{"formula": "In", "sg": "Im-3m", "case": "(001) surface, 11.5 Å film", "xc": "GGA-PBE", "electronic density of states near the Fermi level (within about 0.2 eV) [states/eV per atom]": 0.543}
{"formula": "(001) LaIrSi-type BaPtAs surface", "case": "10.1 Å thick", "xc": "BLYP", "electronic density of states near the Fermi level (within about 0.2 eV) [states/eV per atom]": 0.422}
{"formula": "α-Sr2VO4", "sg": "I4/mmm", "case": "(001) surface, 18.8 Å film", "xc": "GGA-PBE", "electronic density of states near the Fermi level (within about 0.2 eV) [states/eV per atom]": 0.343, "spin polarisation in the vicinity of the Fermi level [%]": 83.86, "max. atomic spin moment m_s [μB]": 0.613}
{"formula": "PdTaNbS6", "sg": "Cm", "case": "sheet, 1 layer", "xc": "LDA", "electronic density of states near the Fermi level (within about 0.2 eV) [states/eV per atom]": 0.161}
{"formula": "(110) L10 NiPt surface", "case": "15.4 Å thick", "xc": "LDA", "electronic density of states near the Fermi level (within about 0.2 eV) [states/eV per atom]": 1.731, "spin polarisation in the vicinity of the Fermi level [%]": -49.82, "max. atomic spin moment m_s [μB]": 0.745}
{"formula": "TiCo2Mn intermetallic", "sg": "Fm-3m, no. 225", "case": "(110)-oriented surface, 6.0 Å thick", "xc": "revPBE", "remark": "doubtful", "electronic density of states near the Fermi level (within about 0.2 eV) [states/eV per atom]": 0.856, "spin polarisation in the vicinity of the Fermi level [%]": 2.75, "max. atomic spin moment m_s [μB]": 3.475}
{"formula": "CaZn2Ge2", "sg": "P4/nmm", "case": "(100) surface, 8.5 Å film", "xc": "LDA", "electronic density of states near the Fermi level (within about 0.2 eV) [states/eV per atom]": 0.315}
{"formula": "In3AsSb2", "sg": "P3m1", "xc": "LDA", "remark": "doubtful", "electronic density of states near the Fermi level (within about 0.2 eV) [states/eV per atom]": 0.040}
{"formula": "silver gallium oxide AgGaO2", "sg": "P3m1, no. 156", "xc": "WC", "remark": "doubtful", "electronic density of states near the Fermi level (within about 0.2 eV) [states/eV per atom]": 0.198}
{"formula": "(101) theta-Al2Cu surface", "case": "3.8 Å thick", "xc": "GGA-PBE", "electronic density of states near the Fermi level (within about 0.2 eV) [states/eV per atom]": 0.510}
{"formula": "Be3Mn intermetallic", "sg": "Pm-3m, no. 221", "case": "(111)-oriented surface, 9.3 Å thick", "xc": "r²SCAN", "electronic density of states near the Fermi level (within about 0.2 eV) [states/eV per atom]": 0.423, "spin polarisation in the vicinity of the Fermi level [%]": -20.12, "max. atomic spin moment m_s [μB]": 2.095}
{"formula": "B20 PtAl", "xc": "WC", "electronic density of states near the Fermi level (within about 0.2 eV) [states/eV per atom]": 0.217}
{"formula": "PtNi3Al4 intermetallic", "sg": "P4/mmm, no. 123", "case": "(110)-oriented surface, 10.2 Å thick", "xc": "r2SCAN+rVV10", "electronic density of states near the Fermi level (within about 0.2 eV) [states/eV per atom]": 0.413}
{"formula": "lithium iron arsenide LiFeAs", "sg": "P4/nmm, no. 129", "xc": "LDA", "remark": "doubtful", "electronic density of states near the Fermi level (within about 0.2 eV) [states/eV per atom]": 0.619}
{"formula": "tantalum selenide TaSe2", "sg": "P63/mmc, no. 194", "xc": "PBE+D3(BJ)", "electronic density of states near the Fermi level (within about 0.2 eV) [states/eV per atom]": 0.813}
{"formula": "tungsten tantalum oxide WTaO4", "sg": "P-421m, no. 113", "case": "(100)-oriented surface, 7.5 Å thick", "xc": "GGA-PBE", "electronic density of states near the Fermi level (within about 0.2 eV) [states/eV per atom]": 0.168}